Simulation summary

beta-gallium sesquioxide, sulfur–vacancy defect pair (S(O)–V(Ga))
functional: r²SCAN
remark: S_O–v_Ga(+3) can rearrange into a lower defect; S_O–v_Ga can rearrange into a lower defect; v_Ga(+1) can rearrange into a lower defect; the host may rearrange around v_Ga(+1); v_Ga can rearrange into a lower defect
binding energy (positive if they attract) (S_O(+2) + v_Ga(+1) → S_O–v_Ga(+3)): 6.85 eV

LaY7O12 [#24], neutral oxygen vacancy, lattice site 8d, (x, y, z) = (0.15, 0.37, 0.1), μ_O at the O-rich limit
functional: r²SCAN
unrelaxed formation energy: 7.08 eV
change of net moment: 0.0 μB